Q: What does r2SCAN+rVV10 give for the P21/c monoclinic phase of Hf0.5Zr0.5O2 with Ba dopants on 6.25% of cation sites and Nb co-dopants on 12.5% (no applied stress, one SQS realization with cell contents Hf13Zr13Nb4Ba2O64) (remark: the monoclinic phase is strongly distorted)?
A: The mean Bader charge of Nb is 2.86 e, the mean Bader charge of Hf is 2.72 e, the mean Bader charge of Zr is 2.68 e, the mean Bader charge of Ba is 1.56 e and the mean Bader charge of O is -1.33 e.

Task: estimate the r2SCAN+rVV10 result for Mg- and Nb-codoped o-ZrO2 (Pca2₁), Mg at 6.25% and Nb at 12.5% of the cation sublattice (no applied stress, one SQS realization with cell contents Zr26Nb4Mg2O64).
Answer: mean Bader charge of Nb 2.87 e, mean Bader charge of Zr 2.69 e, mean Bader charge of Mg 1.78 e and mean Bader charge of O -1.33 e